one CH4 molecule on free-standing monolayer h-BN with a 13-atom hole (the three rings about one B) whose 9 rim atoms each carry one H was studied in HSE06-D3(BJ) on r2SCAN+rVV10 geometries (remark: r2SCAN+rVV10 missed its lab check on the few such cases measured; partly strain, at r2SCAN+rVV10's lattice constant), where its barrier to pass through the sheet from its deepest physisorption well equals 0.050 eV.